[r2SCAN ΔSCF on r2SCAN+rVV10 geometries] (101)-oriented α-cristobalite SiO2 with a single-silanol surface concentration of 4.9 × 10¹⁴ cm⁻², surface O atom (bonded to H and Si, and to Hf of the adsorbate; donating an H bond to O; level with the adsorbate-free surface's top heavy atom) beside the adsorbed product of the step O-Hf(NEtMe)3* + N2H4 → O-Hf(NEtMe)2(NHNH2)* + HNEtMe (earlier: Hf(NEtMe)4 binds at O-H and loses NEtMe as HNEtMe), adsorbed at an areal density of 0.61/nm² (remark: its lab check passed, but had no case like this; the product may have lower forms): EB(O 1s) (adsorbate-free surface E_vac = 0, calibrated to one experimental line) = 538.52 eV, O 1s binding energy shift relative to the substrate peak = 0.55 eV, O 1s CLS in the initial-state approximation, relative to the substrate peak = 0.62 eV, final-state component of the O 1s CLS (referenced to the substrate line) = -0.07 eV